HSE06 gives Hg4Sr2Ba [Immm, orthorhombic] (-4.5% biaxial strain in the (001) plane) a mean atomic volume of 32.4 A^3/atom.

SevenNet-l3i5 (machine-learned potential) predicts that Pt8CoFe2 [C2/m, monoclinic] (remark: doubtful: it relaxed to a cell whose proportions differ from the given one's by over 8%) has a mean atomic volume of 14.4 A^3/atom.

rev-vdW-DF2 predicts that AuS2Cl [C2221, orthorhombic] (-0.5% uniaxial strain along [100]) has a mean atomic volume of 24.4 A^3/atom.

r2SCAN+D3(BJ) predicts that silver tricyanomethanide (AgC4N3) [Ima2, orthorhombic] (at 4 GPa) has a mean atomic volume of 13.2 A^3/atom.